DFT results

Ta6RhPt5 (Immm), neutral Rh-on-Ta antisite (next to 6 Pt, 2 Rh and 4 Ta), 36-atom cell, from the pure elements
functional: r2SCAN meta-GGA
E_f: 0.26 eV

HfFePtAl (F4̄3m, cubic), neutral Hf antisite on the Al site, supercell of 32 atoms
functional: HSE06 hybrid DFT
electronic DOS in a window of about ±0.4 eV centered on the Fermi energy: 0.340 states/eV per atom
spin polarization near the Fermi level: 19.20 %
total spin magnetic moment of the cell: 9.034 μ_B
highest spin magnetic moment among all atomic sites: 1.913 μ_B

YSc₆Se₇S (P1, triclinic), two solute atoms near each other
functional: HISS
remark: doubtful: it includes the strain energy of another functional's geometry
E_int of the pair (< 0 for attraction): 0.424 eV

CdZn4S2Te3 (Cm), (010) surface, 8.3 Å film
functional: HSE06 hybrid DFT
mean nearest-neighbour (NN) spacing: 2.419 Å
film thickness t from the outermost nuclear positions: 6.999 Å
shortest nearest-neighbor distance: 2.277 Å

In₇AlN₈ (P3m1, trigonal), neutral missing In atom (site 3 of 7), supercell of 48 atoms
functional: MS-PBEl
total spin magnetic moment of the cell: 3.099 μ_B
highest spin magnetic moment among all atomic sites: 0.564 μ_B

InGaNSb (Pmn2₁, orthorhombic), Si substituting for N, 1 out of 8
functional: r2SCAN+D4
electronic DOS in a window of about ±0.4 eV centered on the Fermi energy: 0.097 states/eV per atom

SrTeF₆ (1 0 0) (C2/m, monoclinic), 8.9 Å thick
functional: HISS+SOC
calculated E_gap: 6.94 eV

BaAgAuS2 (C2/m), Cd substituting for Au, 1 in 6
functional: HSE06 hybrid DFT
remark: doubtful: it includes the strain energy of another functional's geometry
substitution energy E_sub: 1.02 eV

Ca₂MgPd₃Sb₄ (P4̄m2, tetragonal), Sc substituting for Ca, 1 out of 8
functional: r2SCAN meta-GGA
substitution energy E_sub: 0.99 eV

Fe₄Ni₅, (100) surface slab, ~11 Å slab cut parallel to {110} of the cubic parent structure, with Co occupying the outermost Fe sites
functional: r2SCAN meta-GGA
electronic DOS in a window of about ±0.2 eV centered on the Fermi energy: 0.742 states/eV per atom
spin polarization near the Fermi level: -65.77 %
highest spin magnetic moment among all atomic sites: 2.992 μ_B

Ag2MnCr2S6 (C2/m), (110) surface, 10.1 Å film
functional: HLE16
ionization energy: 6.54 eV

SrAgAl2Si (Imm2), (100) surface, 4.2 Å film
functional: HSE06 hybrid DFT
work function φ: 3.46 eV

Pd₁₂Ag₃Cu (P4/mmm, tetragonal), neutral Pd antisite on the Ag site (site 1 of 2), 32-atom supercell, referenced to the pure elements
functional: r2SCAN meta-GGA
E_f: 0.18 eV

MgTmSn (I4/mmm, tetragonal)
functional: GGA-PBEsol
net magnetization: 0.48 μB/atom

In5Ga3Se8 (Pm), Sb substituting for Se (site 8 of 8), 1 in 16
functional: SOGGA11
remark: doubtful: it includes the strain energy of another functional's geometry
substitution energy E_sub: 2.32 eV

CdI2-type SiS₂, Se substituting for Si, 1 out of 9
functional: HSE06+D3(BJ)
calculated maximum gap around the Fermi energy: 2.062 eV
calculated electronic gap between occupied and empty levels: 2.062 eV